DFT results

Formula, Space group, Method, Volume [Å³ per atom]
Mo4Au, No. 69, r2SCAN, 16.0